DFT results

Task: estimate the r²SCAN+rVV10 result for Ca2AuN (Cmcm).
Answer: magnetic moment 0.0 μB/atom

Task: estimate the DFT (r2SCAN) result for InNbO3 (I-42d).
Answer: magnetic moment 0.0 μB/atom

Q: What does r²SCAN+rVV10 give for NaOH (Pbcm)?
A: The rise of pressure for each kelvin at fixed volume and 300 K by r2SCAN is 4.92 MPa/K.

Task: estimate the DFT (r2SCAN) result for Pt2B (Imm2) (NSP calculation).
Answer: formation energy -0.3 eV/atom

Task: estimate the DFT-PBE result for Li2BeAl (F-43m).
Answer: density 1.57 g/cm³, energy above competing phases 95 meV/atom, cohesive energy 2.63 eV/atom and states at Fermi level 0.25 per eV per atom

Task: estimate the DFT (r2SCAN) result for LuCuTe2 (P63mc).
Answer: volume 27 Å³/atom

Task: estimate the r²SCAN+U result for Cs2CrVF6 (I4/mmm).
Answer: volume 16 Å³/atom

Task: estimate the r²SCAN+rVV10 result for Li2ReBr6 (P-31m).
Answer: density 4.90 g/cm³, energy above competing phases -33 meV/atom and cohesive energy 3.26 eV/atom

Q: What does hybrid DFT (HSE06) give for LaHfTaO6 (Cm)?
A: The volume is 13 Å³/atom.

Task: estimate the r²SCAN+U result for LiMgNiF6 (Cmm2) (remark: the magnetic order is undecided).
Answer: largest atomic moment 1.73 μB, magnetisation 0.00 T and lead of parallel spins over the best other order -0.9 meV per magnetic atom

Q: What does DFT-PBE give for IrSbTe (P213) (NSP calculation)?
A: The formation energy is -0.4 eV/atom.

Q: What does DFT (r2SCAN) give for HfAuIn (F-43m)?
A: The Bader charge of Au is -1.93 e.